Computed values

Compound	Case	Method	Length of the new molybdenum–nitrogen bond in the first reaction product [Å]	Mayer's bond order for the new molybdenum-nitrogen bond in the first-listed product	Charge on Mo in the first product from Hirshfeld population analysis [e]	Interatomic distance R(H-O) of the newly created bond in the second product [Å]	Mayer bond order of the new H-O bond in the second product
gas-phase protolysis MoO2(acac)2 + (CH3)3CNH2 → MoO2((CH3)3CNH)(acac) + Hacac	Hacac: acetylacetone (enol), acac: acetylacetonate	ωB97X-D3(BJ)	1.93	1.04	0.92	1.01	0.86